crystal, theory, magnetic moment per atom [μB/atom]
zinc-blende MgS, r²SCAN+rVV10, 0.00